Calculated properties

At the HSE06 level, a nitrogen atom occupying an oxygen lattice site next to a tin atom occupying a hafnium lattice site (N_O–Sn_Hf) in m-hafnium oxide shows an association energy for Fermi level in the middle of the gap (> 0 is attractive) of 0.33 eV and an association energy for neutral defects (> 0 is attractive) of 0.42 eV.

At the r²SCAN level, a (0001)-oriented Ca1 Mg1 Pt2 Si2 surface (space group P-3m1, trigonal) (terminated by PtSi over Mg) shows a work function φ of 5.03 eV.